Computed values

Task: estimate the r2SCAN meta-GGA result for the (1$\bar{1}$3) Li$_3$MgNbO$_5$ surface (space group P$\bar{1}$).
Answer: surface energy 1.1 J/m2

Task: estimate the r2SCAN meta-GGA result for the (20$\bar{2}$5) Ce$_2$Os$_3$Si surface (space group R$\bar{3}$m) (remark: perhaps lowered by a distortion).
Answer: surface energy 1.6 J/m2